Simulation summary

Q: What does DFT-r2SCAN give for a neutral oxygen vacancy (V_{O}) (next to 4 Mg and 2 Zn) in MgZnO2 (magnesium zinc oxide) (P4/mmm, no. 123) (32-atom cell, from the pure elements)?
A: The formation energy is 6.2 eV.

Q: What does DFT-r2SCAN give for a neutral zirconium vacancy (V_{Zr}) in Ti3ZrO8 (titanium zirconium oxide) (Pmm2, no. 25) (48-atom cell, from the pure elements)?
A: The formation energy is 14.5 eV.

Task: estimate the DFT-PBE result for a neutral magnesium vacancy (V_{Mg}) in hexagonal perovskite caesium magnesium chloride (30-atom cell, from the pure elements).
Answer: formation energy 7.8 eV

Task: estimate the PET-OMat-S (machine-learned potential) result for a neutral silicon vacancy (V_{Si}) (site 1 of 5) in Sn3Si5 (tin silicide) (P1, no. 1) (32-atom cell, Si-rich).
Answer: formation energy 0.2 eV